CaZnIn2 in Cmcm
functional: DFT-r2SCAN
absorption cross section per unit volume of a small sphere in water from 400 to 700 nm: 10 μm²/μm³
absorption cross section per unit volume of a small sphere in water from 700 to 1350 nm: 4.0 μm²/μm³

Ca3Au4In2 in C2/m
functional: DFT-r2SCAN
absorption cross section per unit volume of a small sphere in water from 400 to 700 nm: 26 μm²/μm³
absorption cross section per unit volume of a small sphere in water from 700 to 1350 nm: 6.3 μm²/μm³

Hf3PdPt12 in P4/mmm
functional: DFT-r2SCAN
absorption cross section per unit volume of a small sphere in water from 400 to 700 nm: 10 μm²/μm³
absorption cross section per unit volume of a small sphere in water from 700 to 1350 nm: 3.8 μm²/μm³

TiFeCo2Ir2Al2 in P-4m2
functional: DFT-r2SCAN
absorption cross section per unit volume of a small sphere in water from 400 to 700 nm: 7.7 μm²/μm³
absorption cross section per unit volume of a small sphere in water from 700 to 1350 nm: 3.0 μm²/μm³

MgTaCo4 in F-43m
functional: DFT-r2SCAN
absorption cross section per unit volume of a small sphere in water from 400 to 700 nm: 12 μm²/μm³
absorption cross section per unit volume of a small sphere in water from 700 to 1350 nm: 4.0 μm²/μm³

Ca3Cu3Ga in C2/m
functional: DFT-r2SCAN
absorption cross section per unit volume of a small sphere in water from 400 to 700 nm: 31 μm²/μm³
absorption cross section per unit volume of a small sphere in water from 700 to 1350 nm: 5.1 μm²/μm³

Mg2AgZn2 in C2/c
functional: DFT-r2SCAN
absorption cross section per unit volume of a small sphere in water from 400 to 700 nm: 8.5 μm²/μm³
absorption cross section per unit volume of a small sphere in water from 700 to 1350 nm: 2.7 μm²/μm³

V3PtC in Imma
functional: DFT-r2SCAN
absorption cross section per unit volume of a small sphere in water from 400 to 700 nm: 11 μm²/μm³
absorption cross section per unit volume of a small sphere in water from 700 to 1350 nm: 3.8 μm²/μm³

Sr2MgAu7 in P-4m2
functional: DFT-r2SCAN
absorption cross section per unit volume of a small sphere in water from 400 to 700 nm: 31 μm²/μm³
absorption cross section per unit volume of a small sphere in water from 700 to 1350 nm: 6.5 μm²/μm³

Ba2Ti2O5 in Pmmm
functional: r²SCAN+U
absorption cross section per unit volume of a small sphere in water from 400 to 700 nm: 6.3 μm²/μm³
absorption cross section per unit volume of a small sphere in water from 700 to 1350 nm: 9.5 μm²/μm³

Ce3Ni6Si2 in Im-3m
functional: DFT-r2SCAN
absorption cross section per unit volume of a small sphere in water from 400 to 700 nm: 13 μm²/μm³
absorption cross section per unit volume of a small sphere in water from 700 to 1350 nm: 3.7 μm²/μm³

BaCaN in R3m
functional: r²SCAN+rVV10
absorption cross section per unit volume of a small sphere in water from 400 to 700 nm: 9.4 μm²/μm³
absorption cross section per unit volume of a small sphere in water from 700 to 1350 nm: 10 μm²/μm³

Sr2CaAg4Zn3 in P-4m2
functional: DFT-r2SCAN
absorption cross section per unit volume of a small sphere in water from 400 to 700 nm: 28 μm²/μm³
absorption cross section per unit volume of a small sphere in water from 700 to 1350 nm: 3.9 μm²/μm³

Y2Mg2Pd3 in C2/m
functional: DFT-r2SCAN
absorption cross section per unit volume of a small sphere in water from 400 to 700 nm: 27 μm²/μm³
absorption cross section per unit volume of a small sphere in water from 700 to 1350 nm: 5.4 μm²/μm³

TiNiSi-type YbPdSn
functional: DFT-r2SCAN
absorption cross section per unit volume of a small sphere in water from 400 to 700 nm: 22 μm²/μm³
absorption cross section per unit volume of a small sphere in water from 700 to 1350 nm: 7.1 μm²/μm³

YMgNi2 in Amm2
functional: DFT-r2SCAN
absorption cross section per unit volume of a small sphere in water from 400 to 700 nm: 17 μm²/μm³
absorption cross section per unit volume of a small sphere in water from 700 to 1350 nm: 5.1 μm²/μm³

Hf3Zr5N2 in Ibam
functional: DFT-r2SCAN
absorption cross section per unit volume of a small sphere in water from 400 to 700 nm: 19 μm²/μm³
absorption cross section per unit volume of a small sphere in water from 700 to 1350 nm: 5.5 μm²/μm³

Ba4Cu3Al in Pmm2
functional: DFT-r2SCAN
absorption cross section per unit volume of a small sphere in water from 400 to 700 nm: 27 μm²/μm³
absorption cross section per unit volume of a small sphere in water from 700 to 1350 nm: 7.1 μm²/μm³

Ba3CaAu4 in P4/mmm
functional: DFT-r2SCAN
absorption cross section per unit volume of a small sphere in water from 400 to 700 nm: 31 μm²/μm³
absorption cross section per unit volume of a small sphere in water from 700 to 1350 nm: 13 μm²/μm³

GdCr2Si2 in I4/mmm
functional: DFT-r2SCAN
absorption cross section per unit volume of a small sphere in water from 400 to 700 nm: 12 μm²/μm³
absorption cross section per unit volume of a small sphere in water from 700 to 1350 nm: 5.1 μm²/μm³

HfPd8Sb2 in Immm
functional: DFT-r2SCAN
absorption cross section per unit volume of a small sphere in water from 400 to 700 nm: 15 μm²/μm³
absorption cross section per unit volume of a small sphere in water from 700 to 1350 nm: 4.6 μm²/μm³

CaScGa2Al2 in P-3m1
functional: DFT-r2SCAN
absorption cross section per unit volume of a small sphere in water from 400 to 700 nm: 16 μm²/μm³
absorption cross section per unit volume of a small sphere in water from 700 to 1350 nm: 5.5 μm²/μm³

TaNb4Ni4P4 in I4/m
functional: DFT-r2SCAN
absorption cross section per unit volume of a small sphere in water from 400 to 700 nm: 12 μm²/μm³
absorption cross section per unit volume of a small sphere in water from 700 to 1350 nm: 4.3 μm²/μm³

Nb8Ru in I4/mmm
functional: DFT-r2SCAN
absorption cross section per unit volume of a small sphere in water from 400 to 700 nm: 11 μm²/μm³
absorption cross section per unit volume of a small sphere in water from 700 to 1350 nm: 3.7 μm²/μm³

Zr6Sb2P in P-62m
functional: DFT-r2SCAN
absorption cross section per unit volume of a small sphere in water from 400 to 700 nm: 17 μm²/μm³
absorption cross section per unit volume of a small sphere in water from 700 to 1350 nm: 3.7 μm²/μm³

Ti2Ta2Mo in C2/m
functional: DFT-r2SCAN
absorption cross section per unit volume of a small sphere in water from 400 to 700 nm: 13 μm²/μm³
absorption cross section per unit volume of a small sphere in water from 700 to 1350 nm: 4.5 μm²/μm³

AgScTe2O8 in Cmmm
functional: DFT-r2SCAN
absorption cross section per unit volume of a small sphere in water from 400 to 700 nm: 5.8 μm²/μm³
absorption cross section per unit volume of a small sphere in water from 700 to 1350 nm: 4.8 μm²/μm³

Rb2LaF6 in P-62m
functional: DFT-r2SCAN
absorption cross section per unit volume of a small sphere in water from 400 to 700 nm: 0.38 μm²/μm³
absorption cross section per unit volume of a small sphere in water from 700 to 1350 nm: 2.7 μm²/μm³

B2 TaW
functional: DFT-r2SCAN
absorption cross section per unit volume of a small sphere in water from 400 to 700 nm: 14 μm²/μm³
absorption cross section per unit volume of a small sphere in water from 700 to 1350 nm: 4.6 μm²/μm³

ThSiTe in I4/mmm
functional: r²SCAN+rVV10
absorption cross section per unit volume of a small sphere in water from 400 to 700 nm: 8.4 μm²/μm³
absorption cross section per unit volume of a small sphere in water from 700 to 1350 nm: 8.1 μm²/μm³

ScHfAl2 in P4/mmm
functional: DFT-r2SCAN
absorption cross section per unit volume of a small sphere in water from 400 to 700 nm: 16 μm²/μm³
absorption cross section per unit volume of a small sphere in water from 700 to 1350 nm: 6.3 μm²/μm³

Nb5B2S2 in Cmce
functional: DFT-r2SCAN
absorption cross section per unit volume of a small sphere in water from 400 to 700 nm: 12 μm²/μm³
absorption cross section per unit volume of a small sphere in water from 700 to 1350 nm: 5.2 μm²/μm³